compound, system, functional, remark, ¹⁷O NMR quadrupolar coupling parameter C_Q [MHz]
amorphous In-Ga-Zn oxide (In:Ga:Zn = 1:4:1), "O atom (bonded to 3 Ga at 1.85 to 1.88 Å), defect-free, quenched sample 4", HSE06 on r2SCAN geometries, such values missed their lab check; a learned potential made the glass, 5.98